Calculated properties

hybrid DFT (HSE06) gives Pb2Sn4TeSe5 [No. 5] (remark: doubtful: it includes the strain energy of another functional's geometry) an E_mix (ref. PbSn2Te3 and PbSn2Se3, both Immm) of -7.950 meV/atom.